Calculated properties

1. Al5Sc4Ba (space group P4/mmm), tin dopant on an aluminum site (SnAl) (site 3 of 3), 1 in 20: HSEsol density of states within about 0.4 eV of the Fermi energy 0.466 states/eV per atom
2. 6H-RuBaO3, antimony dopant on a ruthenium site (SbRu) (site 2 of 2), 1 in 6: TASK density of states within about 0.4 eV of the Fermi energy 0.573 states/eV per atom
3. Li16Au3Cu (space group I4/m): WC density of states within about 0.4 eV of the Fermi energy 0.357 states/eV per atom
4. ordered PtS0.5Se0.75Te0.75 (space group Pm): optB86b-vdW density of states within about 0.4 eV of the Fermi energy 0.304 states/eV per atom
5. Rh12Zr3Sc (space group P4/mmm), neutral zirconium antisite on the rhodium site (ZrRh) (site 4 of 5), 32-atom cell: DFT-r2SCAN density of states within about 0.4 eV of the Fermi energy 0.760 states/eV per atom
6. Hf5Si3 (space group P63/mcm), aluminum dopant on a hafnium site (AlHf) (8-fold site), 1 in 20: DFT-r2SCAN density of states within about 0.4 eV of the Fermi energy 0.476 states/eV per atom
7. beta-W-type InNb3, vanadium dopant on an indium site, 1 in 8: DFT-PBEsol density of states within about 0.4 eV of the Fermi energy 1.184 states/eV per atom
8. CuCo5Ti6 (space group Immm): DFT-PBEsol density of states within about 0.4 eV of the Fermi energy 1.119 states/eV per atom, spin polarisation near the Fermi level 12.12 %, Voigt–Reuss–Hill shear modulus 51.71 GPa, E_VRH 141.3 GPa, largest atomic spin magnetic moment 0.788 μ_B, Poisson's ratio (Hill) 0.367